transition-state theory on rev-vdW-DF2//r²SCAN+rVV10 (no better than guessing on published processes) gives the initial uptake of tricarbonyl(trimethylenemethane)ruthenium after the inhibitor bis(dimethylamino)dimethylsilane (100 Pa; a full layer wherever it stays) on bare C54-TiSi2(001) versus methylated amorphous SiO2 (a model of SiOCH), with 2.8 Si-CH3 and 1.4 OH per nm² (p_precursor = 10 Pa) (remark: this method missed its lab check on sticking probabilities; first steps on ideal surfaces, not a film's selectivity; one patch of a glass that a learned potential made; the limits are for a further step that takes 1 s or no time; the slab has a lower form; the slab may have a lower form; this approach missed its lab check on selectivity; uptake on SiOCH may be too high; uptake on TiSi2(001) may be too high) a lower limit of the base-10 logarithm of the rate of uptake on TiSi2(001) relative to that on SiOCH at 150 °C of -15.8 and a log10 of the TiSi2(001)/SiOCH uptake rate ratio, upper limit, at 150 °C of -14.7.